{"formula": "SiO2(101) (α-cristobalite, 4.9 surface Cl/nm²)", "case": "butanethiol adsorbed, lateral cell area: 1.63 nm²", "xc": "r2SCAN+rVV10", "adsorption-induced dipole moment per cell, positive if its positive end points away from the surface [e Å]": 0.06, "zero-point correction to the adsorption energy, ΔE_ZPE [eV]": 0.03, "harmonic ΔS of adsorption at 250 °C and 1 bar [J/(mol K)]": -165}